LuTaO₄ (I4₁/a, tetragonal), Cl_O center, defect formation energy minimized over growth conditions; r²SCAN with HSE06 band edges (remark: further charges may be stable); formation energy (E_F = E_g/2) 1.34 eV